{"formula": "hydroxyl-covered monoclinic ZrO2(-111) with a bridging OH density of 4.5 × 10¹⁴ cm⁻²", "case": "surface Zr atom (bonded to 6 O; 1.3 Å below the adsorbate-free surface's top heavy atom) beside the adsorbed product of the step O-H* + (O)2Zr(NMe2)2* → (O)3Zr(NMe2)* + HNMe2 (earlier: Zr(NMe2)4 binds at O-H and loses NMe2 as HNMe2, then the grafted group loses NMe2 as HNMe2 to another O-H), coverage 0.75 per nm²", "xc": "PBEsol ΔSCF on r2SCAN+rVV10 geometries", "remark": "its lab check passed, but had no case like this; the product may have lower forms; less sure, as electrons probably drifted into a level that the hole pulls down; less sure for a transition metal in a compound", "Zr 3d5/2 chemical shift referenced to the substrate's own Zr 3d5/2 line [eV]": 0.28}
{"formula": "hydroxylated m-HfO2(-111) surface with terminal OH, bridging OH and H2O coverages of 2.3, 2.3 and 2.3 nm⁻²", "case": "Zr atom (in C9H17N2Zr; bonded to 2 N and 5 C, and to 2 O of the surface) of the adsorbed product of the step O-H* + ZrCp(NMe2)3 → O-Zr(C5H5)(NMe2)2* + HNMe2, coverage 0.76 per nm²", "xc": "PBEsol ΔSCF on r2SCAN+rVV10 geometries", "remark": "not checked against measurements; the product may have lower forms; less sure for a transition metal in a compound", "core-electron binding-energy shift, Zr 3d5/2, relative to Zr bonded to 3 N and 5 C in ZrCp(NMe2)3 gas [eV]": -0.04}